Simulation summary

r2SCAN predicts that IrYP in Pnma has a spectral width of the hyperbolic region of 0.00 eV, a CIE 1976 a,b chroma of 3, a L* of 71, an a* (redness/greenness) of 3, a colour coordinate b* of 0.00 and a minimum plasma frequency over polarization directions of 2.26 eV. r2SCAN+rVV10 predicts that Tl3MoO4(HTeO3)·2H2O in P1 has a D_calc of 5.83 g/cm³, an energy above the convex hull of competing phases of 54 meV per atom and an energy of cohesion of 4.02 eV atom⁻¹. r2SCAN gives Mg₈Ca₁₃Te₇O₄₂ in R3 an εs of 20.4. As measured, UO3 (Pm-3m) has a density of 6.69 g/cm³ (δ, cubic). r2SCAN+D4 predicts that δ-UO₃ has a D_calc of 6.72 g/cm³ and an energy above the convex hull of competing phases of 18 meV per atom.